First-principles data

TASK gives Al3GaP2As2 (Pmm2, no. 25) (at 3 GPa) a computed direct gap Eg,dir of 2.294 eV. AM05 predicts that kesterite ZnAg2GeS4 (I-4, no. 82) has a computed direct gap Eg,dir of 1.013 eV. As measured, ZnAg2GeS4 (tetragonal, I-42m) has a band gap of 2.5 eV. r2SCAN0 gives AgPbAlTe3 (Cm) (on the lattice of AgCdAlTe3) a computed direct gap Eg,dir of 2.378 eV. HSE06+D3 predicts that AuBO2 (C2/c, no. 15) has a computed direct gap Eg,dir of 3.111 eV. HSE06 gives Sr2InO3Cl (P4/nmm) a computed direct gap Eg,dir of 4.522 eV. HSE06 predicts that PbSr3S4 (Pmmm, no. 47) (on the lattice of Sr3PbSe4) has a computed direct gap Eg,dir of 3.023 eV. r2SCAN+D3(BJ) predicts that YOBr (R-3m, no. 166) has a computed direct gap Eg,dir of 4.702 eV. HSE06 gives Al2Ga3P2Sb3 (R3m, no. 160) (+1% biaxial strain in the (0001) plane) a computed direct gap Eg,dir of 0.821 eV, a ΔE vs. the undeformed cell of 2.323 meV/atom and a mean in-plane stress (negative in compression) of 1.444 GPa.